Simulation summary

DFT-PBEsol gives LaYAl2O6 (I-42m) (+2.4% uniaxial strain along [110], other dimensions held) a mean nearest-neighbor separation of 2.005 Å, a shortest Y–neighbor distance in the first coordination shell of 2.334 Å and a maximum first-shell bond length around yttrium of 2.663 Å. DFT-PBE predicts that an ultrathin sheet of VHfS$_{2}$Se$_{2}$ (biaxial in-plane strain ε = +0.5%) has a mean nearest-neighbor separation of 2.486 Å, a geometric thickness (center to center of the outermost atoms) of 3.302 Å and a shortest V–neighbor distance in the first coordination shell of 2.416 Å.